formula & symmetry & theory & remark & relative energy vs. the P4/nmm polymorph [meV per atom] \\
\hline
rhombohedral lanthanum oxyfluoride & - & DFT (PBEsol) & - & 2.14 \\
InBi & F-43m & DFT (PBE) & doubtful: it includes the strain energy of another functional's geometry & 5.63 \\
Ag1 Zr1 & R$\bar{3}$m, no. 166 & rev-vdW-DF2 & doubtful: it includes the strain energy of another functional's geometry & 212.6 \\
cubic yttrium oxyfluoride & F$\bar{4}$3m, no. 216 & SevenNet-l3i5 (machine-learned potential) & - & 64.58 \\
lanthanum ditelluride & Pa$\bar{3}$, no. 205 & r2SCAN+D3(BJ) & - & 394.2 \\
WO3 & Pm-3m & DFT (PBEsol) & doubtful: it includes the strain energy of another functional's geometry & 21.65 \\
tungsten trisulfide & Pm$\bar{3}$m, no. 221 & DFT (PBE) & doubtful: it includes the strain energy of another functional's geometry & 83.34 \\
Fe1 Ru1 & R$\bar{3}$m, no. 166 & MS2 & not the ground state; doubtful: it includes the strain energy of another functional's geometry & 76.92 \\